Compound & Case & Functional & Remark & Result \\
\hline
the aqueous cleavage of the Si-O bond of Si(OSiH3)F2-OSiH3 (a cluster model of SiO2) by F⁻ & 6 further explicit waters, etchant at 1 mol/L, associative path & r2SCAN-D4/SMD//B3LYP-D4 & this method missed its lab check; in ωB97M-V/SMD it lies below a neighboring minimum, so is no barrier from that side & Gibbs energy of the first transition state relative to the separated reactants (Si-F forms, 25 °C) 10.4 kJ/mol \\
aqueous Si–N cleavage of the SiF3-NHSiH3 cluster model of SiN_x with water as the reactant and H2SO4 as the promoter & 3 additional explicit water molecules, 1 M preassociated etchant, associative pathway & r2SCAN-D4/SMD//B3LYP-D4 & this method missed its lab check; no saddle was found, so a constrained structure stands in for it; in ωB97M-V/SMD it lies below a neighboring minimum, so is no barrier from that side & Gibbs energy of the first transition state relative to the separated reactants (Si-O forms and H transfer, 25 °C) 33.0 kJ/mol \\